Calculated properties

wurtzite-type CoO(0001) surface with a bridging OH coverage of 5.7 nm⁻² (model of the native oxide of Co), reaction C4H9S* + H2 → BuSH + H* at a full inhibitor layer of butanethiol (bound by BuSH + OH* → C4H9S* + H2O; 5.7 per nm²), 1.40 nm² supercell by optB88-vdW//r²SCAN+rVV10 (remark: r2SCAN+rVV10 missed its lab check on layers' densities and losses; the reference surface relaxed to a lower form; the surface rearranged as it relaxed; this method nearly closes the oxide's gap) -> reaction energy including product desorption, relative to the separated reactants 1.81 eV